Computed values

Task: estimate the rev-vdW-DF2//r2SCAN+rVV10 result for the reaction NH2(surface) + 1/2 Cl2(g) → Cl(surface) + 1/2 N2(g) + H2(g) on (10-10) surface of β-Si3N4 bearing 4.5 NH2 and 4.5 NH per nm², after 0.8 NH2 per nm² were replaced by Cl (1.32 nm² surface cell) (remark: not checked against measurements).
Answer: mean ΔE_rxn from zero up to this coverage -0.36 eV

Q: What does harmonic transition-state theory on rev-vdW-DF2 give for the reaction Zr(N(CH3)2)2(Cp)* → Zr(N(CH3)2)(Cp)* + N(CH3)2* on Al-terminated D023-ZrAl3(110) (remark: this method missed its lab check on barriers)?
A: The log10 kf(200 °C) in s⁻¹ is 5.6, the log10 kf(300 °C) in s⁻¹ is 7.0, the log10 kf(400 °C) in s⁻¹ is 8.1 and the log10 of the reverse reaction rate per site in s⁻¹ at unit coverages and 300 °C is -0.8.

Q: What does r2SCAN-D4//ωB97X-D3(BJ) give for the gas-phase reaction HfCp2Cl2 + Si(OSiH3)3 → HfCp2Cl + SiCl(OSiH3)3 (second reactant: a molecular model of an E′ centre, which is a threefold Si with an unpaired electron; surface modeled: silica) (remark: not checked against measurements; strong spin-orbit coupling is left out)?
A: The 298 K reaction enthalpy is -39.8 kJ mol⁻¹.

Q: What does r2SCAN-D4/SMD//B3LYP-D4 give for the aqueous cleavage of the In-P bond of In(OH)2(H2O)-PH2 (a cluster model of InP) by acid hydrolysis with H3O⁺ (1 further explicit water, etchant at 1 mol/L, hydrolysis) (remark: this method missed its lab check; the change with temperature is unreliable; the metal has fewer neighbors than in many solids, so may react far more easily than its film; the metal may hold too few waters; with so few waters the barrier may be far off; ωB97M-V's barriers on metals are below measured ones)?
A: The log10(k_Eyring/s⁻¹) per bond at 80 °C with 1 mol/L etchant is -1.0 and the log10(k_Eyring/s⁻¹) per bond at 160 °C with 1 mol/L etchant is 1.1.

Task: estimate the rev-vdW-DF2//r2SCAN+rVV10 result for the etch step Br2(g) → Br (on a further H) + Br (on the site's own Ge and its neighbour Ge), with the surface's Ge-Ge (the named bond) and Ge-Ge and Ge-H parted, which frees HBr (the first reaction of Br2 near the Ge-Ge back bond of (*Ge)(*GeH)GeBr2; once the site has reacted with 1 HBr) on (110) surface of germanium with one H atop every top-layer Ge atom (1.36 nm² surface cell) (remark: r2SCAN+rVV10 missed its lab check on barriers; a lower path may exist; another bond may react more easily).
Answer: activation energy from the adsorbed state 0.37 eV, apparent activation barrier relative to the separated reactants -0.13 eV and Ea,rev 1.02 eV

Task: estimate the PBEsol on HSE06 geometries result for F_O–Ti_Hf in polar orthorhombic HfO2 [Pca2_1] (charge -1, spin 1, on the O site with 3 Hf at a mean 2.10 Å, about C1 symmetry, nucleus: Ti with 6 O at 2.16 to 2.39 Å and 1 F at 2.20 Å, part of the defect and with the most spin) (remark: transition-metal guests' couplings missed their lab check; the electron may be partly the host's own; the orbital term is left out, and may be large).
Answer: ⁴⁷Ti anisotropic hyperfine coupling b (A∥ = a + 2b) -2.40 MHz

Task: estimate the RPBE on rescaled r2SCAN geometries result for interstitial O paired with Ta substituting for Nb in Nb [Im-3m] (separated by 5.07 Å, 1 host atom adjacent to both, 6 Nb around O, 108-site supercell) (remark: not checked against measurements).
Answer: pair binding energy (positive when binding is favorable) 0.052 eV

Task: estimate the PBEsol result for the band of the O-H stretch of hydrogen-bonded OH bonded to Mo (one mode per cell) at the reacting site after the step O-MoOCl3* + H2O → O-MoOCl2(OH)* + HCl (earlier: MoOCl4 binds at O-H and loses Cl as HCl) on α-cristobalite SiO2(101) slab bearing 4.9 single silanols (≡Si-OH) per square nanometer of surface (cell area 1.6 nm²) (remark: such values missed their lab check in r2SCAN+rVV10; the product may have lower forms).
Answer: harmonic vibrational wavenumber ν̃ 2814 cm^-1

Task: estimate the RPBE//rev-vdW-DF2 result for CH3OH* + Cl* → CH3O* + HCl* on Rh(100) (remark: freeing the products takes more than this barrier; the path's real top is probably higher; only an estimate, as no saddle converged; a reactant or product has no intact minimum).
Answer: E_act vs. separately adsorbed reactants 1.24 eV

Q: What does DD-r2SCAN give for Si_Hf–V_O in HfZrO4 [Pc] (O site, 2 Hf + 1 Zr neighbours at a mean 2.11 Å, net moment 1 μB at charge -1 and 0 μB at charge -2) (remark: it has rearranged away from the named sites; a lower electronic state was found; the host also self-traps holes; such values missed their lab check)?
A: The PL FWHM (0 K, hole capture, initial charge -2) is 0.48 eV.

Task: estimate the BEEF-vdW on rev-vdW-DF2 geometries result for an ordered monolayer of the carboxylic acid C11H5F17O2 (R-COOH → RCOO* + H*, R = 1H,1H,2H,2H-perfluorodecyl, H* on a surface anion) on bare tetragonal SrTiO3(001), SrO-ended (2.2 molecules per nm², 2 per cell) (remark: not checked against measurements).
Answer: SAM formation energy per molecule vs the unfunctionalized surface and gas-phase precursor (negative if exothermic) -3.05 eV

Q: What does r2SCAN give for Fe diffusing interstitially in periclase (MgO) (path: the lowest for long-range travel, charge +2) (remark: not checked against measurements)?
A: The diffusion energy barrier is 0.27 eV.

Q: What does PBE0-D3(BJ)/SMD//B3LYP-D4 give for the aqueous cleavage of the Si-O bond of Si(OH)3-OB(OH)2 (a cluster model of borosilicate glass) by OH⁻ with N(CH3)4⁺ (3 more waters included explicitly, 1 mol dm⁻³ etchant with its components already associated, proceeds associatively) (remark: this method missed its lab check)?
A: The relative Gibbs energy of the pre-reactive complex (25 °C, separated reactants as zero) is -34.8 kJ mol⁻¹, the free energy of TS1 with respect to the isolated reactants at 25 °C (Si–O formation with 2 H transfers) is 24.6 kJ mol⁻¹, the ΔGIM relative to the sum of the isolated reactants (adduct intermediate, T = 25 °C) is -4.8 kJ mol⁻¹, the free energy of the second transition state (Si–O bond breaking) relative to the isolated reactants at 25 °C is 13.0 kJ mol⁻¹ and the Gibbs free energy change from the separated reactants to the product complex at 25 °C is -36.1 kJ mol⁻¹.

Task: estimate the r2SCAN ΔSCF result for an O atom (of a hydroxyl; neighbours Ga at 1.98 Å (which has 5 O), Ga at 2.01 Å (5 O); H at 0.970 Å; 0.97 Å from the defect) at interstitial H (charge -1; as a hydroxyl; nearest metals Ga at 2.4 Å, Ga at 2.5 Å, Ga at 2.8 Å, Ga at 3.0 Å and Ga at 3.0 Å) in amorphous Ga2O3 (a-Ga2O3) (remark: a learned potential made the glass; metals trap two of the electrons; includes a lasting rearrangement of the glass; without the cell's charged background, about 0.2 eV higher per unit of positive charge).
Answer: core-electron binding energy shift ΔCEBE of O 1s from the O mean in the defect-free film 0.48 eV

Task: estimate the B3LYP-D4/C-PCM result for the second transition state in the aqueous cleavage of the Si-N bond of Si(OH)3-NHSiH3 (a cluster model of silicon nitride) by HF (1 further explicit water, etchant at 1 mol/L, associative path; at this point: Si-N breaks).
Answer: length of the Si–N bond to the leaving group 2.734 angstrom and magnitude of the unstable-mode frequency 73 cm^-1

Q: What does r2SCAN+rVV10 give for the band of the antisymmetric N-C stretch of CH3 bonded to N (the highest in wavenumber of 3 such; one mode per cell) at the reacting site after the step Ti(NMe2)4 → Ti(NMe2)3* + NMe2* on clean Ir(111) (cell area 1.0 nm²) (remark: such values missed their lab check in r2SCAN+rVV10; the product may have lower forms)?
A: The harmonic vibrational wavenumber ν̃ is 1168 cm^-1.